Calculated properties

With PW6B95-D3(BJ)//ωB97X-D3(BJ), we obtain for the addition reaction RuOF4 + N2H4 → Ru(NH2NH)(OH)F4 in the gas phase (remark: not checked against measurements) an activation enthalpy at 298 K (from separated reactants, triplet path) of -13.4 kJ/mol.

With hybrid DFT (HSE06), we obtain for a substitutional Br impurity at the N site in GaAl7N8 (Cm, monoclinic) (chemically ordered alloy, 4b position with a first shell of 3 Al and 1 Ga at a mean radius of 1.90 Å, each μ fixed at its elemental-phase value) (remark: a lower state may be missing; not checked against measurements) a formation energy with Fermi level in mid gap of 4.83 eV, a most stable charge with Fermi level in mid gap of 2 e, a formation energy with Fermi level at valence band top (charge +2) of -0.40 eV and a formation energy with Fermi level at valence band top (charge 0) of 8.42 eV.

With hybrid DFT (HSE06), we obtain for an O vacancy near the interface of Al2O3 on In0.5Ga0.5As(110) (4.2 Å into the amorphous Al2O3 from interface 2, the lower (110) face of In0.5Ga0.5As against Al2O3, at a site bonded to 3 Al) (remark: one site in one model; one charge is only metastable; includes a wider rearrangement of the stack; a lower structure may be missing; this method missed its lab check; includes rebonding) a mass-weighted displacement ΔQ between the charge states (+2/+1) of 19.8 amu^½ Å.

Calculations on a substitutional F impurity at the O site adjacent to a substitutional Ga impurity at the Al site in theta-Al2O3 (charge 0, spin 1/2, on the Al site with 4 O at a mean 1.77 Å and the O site with 3 Al at a mean 1.83 Å, about Cs symmetry, nucleus: O with 1 Ga at 1.89 Å and 3 Al at 1.89 to 1.92 Å, 1.89 Å from the atom with the most spin) with hybrid DFT (HSE06) (remark: this charge is never the stable one) yield an isotropic ¹⁷O hyperfine coupling a of -130 MHz, an axial ¹⁷O hyperfine coupling b (A∥ = a + 2b) of -14.3 MHz, a quadrupole coupling eQVzz/h of ¹⁷O of -0.92 MHz, a field-gradient asymmetry η of 0.32, a net spin on the atom (in its Voronoi cell) of 0.093 electrons and a net s spin on the atom (in its PAW sphere) of 0.014 electrons.